Within HSE06 ΔSCF on r2SCAN geometries, the H_i–H_i center in wurtzite beryllium oxide [P63mc, #186] (charge 0, atom: Be with 1 H at 1.61 Å and 4 O at 1.62 to 1.72 Å, 1.6 Å from the defect) (remark: such values missed their lab check, which had only other elements) is found to have a core-level Be 1s binding-energy shift (relative to the perfect crystal) of 0.49 eV.